HSE06 predicts that AsPtY in P63mc has a theoretical energy gap of 0.0 eV.

PBEsol predicts that CCaCsFO3 in P-6m2 has a ΔE_f of -2.5 eV atom⁻¹.

optPBE-vdW predicts that NaRuO3 in P21/m has a volume of 12 A^3/atom.

r2SCAN+D3(BJ) gives ordered Hf0.5Zr0.5O2 in Pc (remark: doubtful: it includes the strain energy of another functional's geometry) an E_mix (ref. HfO2 and ZrO2, both P21/c) of 0.665 meV atom⁻¹.

PBEsol predicts that Be5Sc in P6/mmm has a volume of 10 A^3/atom.

AM05 predicts that In4As3Bi in P-43m has a volume of 31 A^3/atom.

r2SCAN predicts that Al2GaP3 in C2221 has a ΔE_f of -0.7 eV atom⁻¹.

PBEsol predicts that GePd in R-3m has a ρλ figure of merit for basal-plane transport of 8.552 10⁻¹⁶ Ω m² and a ρ_0 × λ (∥ c) of 9.015 10⁻¹⁶ Ω m².

LDA predicts that CGeSn6 in P3m1 ((0001)-plane biaxial strain: +2.4%, cell clamped out of plane) has an average DOS within approximately ±0.2 eV of the Fermi level of 0.307 states/eV per atom.

LDA gives CuSn2 in Fm-3m (remark: doubtful) an average DOS within approximately ±0.2 eV of the Fermi level of 0.488 states/eV per atom and a ⟨v_F⟩ of 10.89 10⁵ m/s.

rVV10 predicts that orthorhombic Sb2Se3 ((010) plane strained biaxially by -1%) (remark: doubtful) has an energy relative to the unstrained structure of 0.858 meV atom⁻¹.

r2SCAN predicts that B2BaO6Y in R-3 (lattice parameters set to BaScB2O6 values) has a softest optical mode frequency at q = 0 (negative if unstable) of -71.69 1/cm.